Calculated properties

compound & symmetry & functional & result \\
\hline
Sc$_{3}$Si$_{5}$ & Fdd2, No. 43 & DFT-r2SCAN & stiffness coefficient c$_{44}$ 74.5 GPa; stiffness coefficient c$_{55}$ 76.1 GPa; stiffness coefficient c$_{66}$ 51.8 GPa \\
Sc$_{3}$CuAl$_{3}$Sn$_{2}$ & P$\bar{6}$2m, No. 189 & DFT-r2SCAN & stiffness coefficient c$_{11}$ 142 GPa; stiffness coefficient c$_{12}$ 61.5 GPa; stiffness coefficient c$_{13}$ 53.0 GPa; stiffness coefficient c$_{33}$ 159 GPa; stiffness coefficient c$_{44}$ 62.7 GPa \\
Cu2MgO4 & I41/amd & DFT-r2SCAN & stiffness coefficient c$_{11}$ 263 GPa; stiffness coefficient c$_{12}$ 58.8 GPa; stiffness coefficient c$_{13}$ 45.8 GPa; stiffness coefficient c$_{33}$ 69.3 GPa; stiffness coefficient c$_{44}$ 29.1 GPa; stiffness coefficient c$_{66}$ 5.1 GPa \\
NiAu$_{2}$Zn$_{3}$ & P4/mmm, No. 123 & DFT-r2SCAN & stiffness coefficient c$_{11}$ 156 GPa; stiffness coefficient c$_{12}$ 142 GPa; stiffness coefficient c$_{13}$ 138 GPa; stiffness coefficient c$_{33}$ 156 GPa; stiffness coefficient c$_{44}$ 57.8 GPa; stiffness coefficient c$_{66}$ 66.6 GPa \\